{"compound": "Li5AgSb2O8", "space_group": "P-4", "method": "AM05", "remark": "doubtful: the cell and its end members may not have kept one structure", "energy of mixing from Ag3SbO4 and Li3SbO4 in the P-43n structure [meV/atom]": 10.02}